First-principles data

formula, case, functional, remark, result
Ruddlesden-Popper Ba3Hf2O7, "(001) film at +2% biaxial strain, space group I4/mmm", r2SCAN+rVV10, not checked against measurements; functionals give different space groups, effective number of neighbours coordinating hafnium 6; maximum deviation of hafnium from its ideal crystallographic position 0.03 angstrom; maximum deviation of oxygen from its ideal crystallographic position 0.04 angstrom
SnS-type monolayer SnS, "biaxial strain of +1%, optimized from a polar starting geometry", r2SCAN+rVV10, not checked against measurements, unit-cell length along the armchair direction 4.379 angstrom; length of the zigzag lattice vector 4.004 angstrom; thickness t between the top and bottom planes of atoms 2.94 angstrom; ferroelectric displacement of the metal atoms in the armchair direction 0.458 angstrom; in-plane component of the 2D polarization 350 pC/m; Z_eff per metal atom over its polar displacement 4.2 e